We ran ωB97M-V//r²SCAN+rVV10 on the reaction O-H* + (O)2Hf(NMe2)2* → (O)3Hf(NMe2)* + HNMe2 (later ligand exchange; following O-H* + Hf(NMe2)4 → O-Hf(NMe2)3* + HNMe2 and then O-H* + O-Hf(NMe2)3* → (O)2Hf(NMe2)2* + HNMe2; the grafted Hf is bonded to four O of the surface) on hydroxylated monoclinic HfO2(-111) with 2.3 terminal and 2.3 bridging OH/nm² (1.31 nm² cell) (remark: not checked against measurements; may be largely strain) and found that its desorption energy E_des (gaseous product) is 1.84 eV.

We ran HSE06-D3(BJ)//r²SCAN+rVV10 with a CCSD(T) cluster correction on the reaction Si-H* + MoO2Cl2 → Si-MoO2Cl* + HCl (ligand exchange on a hydrogen-ended surface) on Si(110), with one H on each top Si atom (1.25 nm² cell) (remark: not checked against measurements) and found that its desorption energy E_des (gaseous product) is 0.17 eV.

We ran r²SCAN+rVV10 on the etch step (*O)SiF3 + HCOOH(g) → *OH + SiF3(OCHO)(g) (HCOOH breaking the last Si-O back bond; once the site has reacted with 2 HF) on amorphous SiO2 slab terminated with OH at an areal density of 4.1 nm⁻² (at the Si that starts bonded to F at 1.56, F at 1.57, F at 1.57 and O at 1.60 Å, whose 1.60 Å bond breaks, 1.45 nm² cell) (remark: not checked against measurements; a better way to the gas may need less; one patch of a glass that a learned potential made; one site of one small amorphous model; the surface is metastable, as it has a lower form) and found that its desorption energy E_des of the volatile product is 0.45 eV.

We ran ωB97M-V//r²SCAN+rVV10 with a CCSD(T) cluster correction on the reaction SiH4(g) + Cl* → H* + SiH3Cl(g) (exchange with a surface group; the two bonds swap partners) at a surface Si atom on Cl-covered Si(001)-(2×1) whose reaction site has one Ge atom directly underneath (2.36 nm² cell) (remark: not checked against measurements; includes a rearrangement after desorption) and found that its desorption energy E_des (gaseous product) is 0.05 eV.

When the etch step (*N)SiF3 + *Si-F → *N-*Si + SiF4(g), where the two that stay were already bonded before the step (SiF4 leaving, with a neighbour's F; once the site has reacted with 2 HF) on β-Si3N4(0001) facet functionalized with F at 6.0/nm² and NH at 6.0/nm² (1.50 nm² cell) is calculated with ωB97M-V//r²SCAN+rVV10 (remark: r2SCAN+rVV10 missed its lab check on desorption; the product is barely a minimum), the desorption energy of the product molecule is 0.50 eV.